DFT results

crystal & system & theory & remark & ω(O-H), harmonic stretch [cm⁻¹] & O-H bond length [angstrom] & Bader charge on H [e] \\
\hline
H at an interstitial site in amorphous InGaZnO$_4$ formed by cooling at 270 K/ps & q = +1, H attached to an O that binds Zn at 2.05 Å, In at 2.22 Å and In at 2.25 Å, with the second-nearest O 2.62 Å from H & r2SCAN meta-GGA & a learned potential made the glass; this method's wavenumbers just missed their lab check & 3751 & 0.966 & 0.59 \\